crystal & space group & system & method & remark & result \\
\hline
Co$_{5}$Ga & Cmmm, no. 65 & spins ferromagnetic & DFT-PBEsol & - & density of states within about 0.4 eV of the Fermi energy 1.260 states/eV per atom; spin polarisation of the electronic states near the Fermi level -54.21 %; largest single-site spin moment (m$_{max}$) 1.409 μ_B \\
ZrTiNi2Si2 & P-4m2 & - & WC & doubtful: it includes the strain energy of another functional's geometry & heat of formation -0.8 eV atom⁻¹ \\
V$_{4}$CrNi$_{3}$ & P4/mmm, no. 123 & - & DFT (r2SCAN) & doubtful: it includes the strain energy of another functional's geometry & heat of formation 0.0 eV atom⁻¹ \\
iron antimonate & I4$_{1}$md, no. 109 & - & PET-OMat-S (machine-learned potential) & - & volume per atom 11 A^3/atom \\
Ca2PtRhSi2 & P21/m & +0.75% biaxial strain in the (001) plane & AM05 & - & density of states within about 0.4 eV of the Fermi energy 0.569 states/eV per atom \\
Fe$_{3}$CoPt$_{4}$ & C2/m, no. 12 & - & mBEEF & - & magnetic moment 1.6 μB/atom \\
Sn4Hg2S3Te3 & Pm & at 1 GPa & hybrid DFT (HSE06) & - & volume per atom 29 A^3/atom \\
Hg$_{2}$SnSiAs$_{4}$ & I-42m, no. 121 & - & DFT-PBEsol & - & density of states within about 0.2 eV of the Fermi energy 0.147 states/eV per atom \\
Hg6S4SeTe & P3m1 & - & PBE0 & - & calculated band gap 0.8 eV \\
K$_{2}$CaSnSe$_{4}$ & P2/m, no. 10 & - & DFT-PBEsol & - & heat of formation -1.1 eV atom⁻¹ \\
MgMn2Zn3S2Se4 & Cm & - & DFT-PBEsol & - & heat of formation -0.7 eV atom⁻¹ \\
VN$_{2}$S$_{6}$ & R3, no. 146 & - & r2SCAN+D3(BJ) & - & volumetric mass density 2.926 g/cm3; mean distance to the closest neighbouring atom 1.760 Å; a-axis lattice constant 5.512 Å; unit-cell parameter c 17.55 Å; mean distance between the nitrogen site and the 4 closest atoms 1.908 Å \\